First-principles data

[r2SCAN+rVV10] free-standing (111) slab of polar orthorhombic (Pca21) Hf0.5Zr0.5O2 with 5 cation layers, polar axis c, Hf and Zr in alternate planes, with 1 × (O replaced by N on the positive face and H⁺ added on the negative face) per 45 Å² cell (remark: not checked against measurements; sensitive to the arrangement of H; the k-mesh can miss a band edge): electron affinity (from the bulk band edge, polarization's positive face) = 2.58 eV, electron affinity (from the bulk band edge, polarization's negative face) = 1.87 eV
[LAK on r2SCAN geometries] InGaZnO4 in a low-density amorphous state at 4.75 g/cm³, O atom (bonded to 2 In, 1 Ga and 1 Zn at 1.85 to 2.31 Å), quenched structure 4, no defects (remark: such values missed their lab check; a learned potential made the glass): quadrupole coupling C_Q of ¹⁷O = 2.35 MHz